{"formula": "zinc-blende ZnS", "sg": "F-43m, #216", "case": "Pd_i migration, path: the lowest for long-range travel, charge 0", "xc": "DFT-r2SCAN", "remark": "not checked against measurements", "activation barrier for hopping [eV]": 0.38, "ΔV_m (> 0 if the migration barrier rises under compression) [Å³]": 4.5, "strain derivative of the migration barrier for biaxial strain in the (001) plane (tensile positive), minimum over orientations [meV/%]": -19, "highest slope of migration energy vs. tensile biaxial strain in the (001) plane among hop orientations [meV/%]": -16, "minimum strain derivative of the migration barrier over orientations, uniaxial stress along [110] (tensile strain positive) [meV/%]": -21, "(∂E_m/∂ε)_max over orientations, uniaxial stress along [110], tension positive [meV/%]": 4}
{"formula": "one Co atom on free-standing monolayer 1H-MoSe2 with two neighbouring empty Se columns", "xc": "RPBE on r2SCAN+rVV10 geometries", "remark": "the same calculation in r2SCAN+rVV10 missed its lab check; the path didn't fully converge", "E_TS − E_free atom for penetration through the sheet [eV]": -2.71, "ΔE_TS for passing through the sheet (ref. adatom on pristine sheet) [eV]": -1.13}
{"formula": "exchange reaction TiH2Br2(g) + AlH3(g) → TiH3Br(g) + AlH2Br(g)", "xc": "ωB97M-V//ωB97X-D3(BJ)", "remark": "not checked against measurements", "ΔH of reaction at 298 K [kJ/mol]": 39.0, "Gibbs free energy change for the reaction at 100 °C and 1 bar [kJ/mol]": 34.9, "Gibbs free energy change for the reaction at 200 °C and 1 bar [kJ/mol]": 33.4, "Gibbs free energy change for the reaction at 300 °C and 1 bar [kJ/mol]": 31.9, "Gibbs free energy change for the reaction at 400 °C and 1 bar [kJ/mol]": 30.2}
{"formula": "Ga-doped antipolar orthorhombic Pbca ZrO2 with 6.25% Ga on the cation sites and 1.56% charge-compensating O vacancies on the O sites", "case": "clamped to the polar phase's (001) plane at 0% biaxial strain, in its own lowest orientation, one quasi-random Zr30Ga2O63 cell", "xc": "DFT (LDA)", "remark": "not checked against measurements", "pseudocubic lattice parameter, shortest axis [Å]": 4.983, "intermediate pseudocubic lattice parameter [Å]": 5.007, "length of the longest pseudocubic cell edge [Å]": 5.197}